{"formula": "indium sulfide (In2S3)", "sg": "No. 148", "xc": "r2SCAN", "elastic constant (C11) [GPa]": 116, "elastic constant (C12) [GPa]": 49.3, "elastic constant (C13) [GPa]": 33.2, "elastic constant (C33) [GPa]": 92.3, "elastic constant (C44) [GPa]": 18.2, "elastic constant (C14) [GPa]": -1.5}
{"formula": "C16H8Cl3Cu2N4S4Se4", "sg": "No. 2", "xc": "r2SCAN+rVV10", "elastic constant (C24) [GPa]": -3.4, "elastic constant (C25) [GPa]": -2.4, "elastic constant (C26) [GPa]": 2.7, "elastic constant (C34) [GPa]": -3.9, "elastic constant (C35) [GPa]": -2.3, "elastic constant (C36) [GPa]": -0.5}